TiPd₃ in Pmmn, -1.5% isotropic strain within the (001) plane by DFT (r2SCAN) -> first-shell Pd bond distance (max.) 2.848 Å, strain perpendicular to the (001) plane 1.589 %
orthorhombic palladium monosilicide, uniaxial strain ε = +2.25% along [010] by DFT (r2SCAN) -> first-shell Pd bond distance (max.) 2.914 Å, mean lateral strain ε_lat -0.783 %
C₆H₁₂N₂PdS₄ in P1̄, -1% isotropic strain within the (100) plane by HSE06+D3 -> first-shell Pd bond distance (max.) 2.329 Å, strain perpendicular to the (100) plane 1.353 %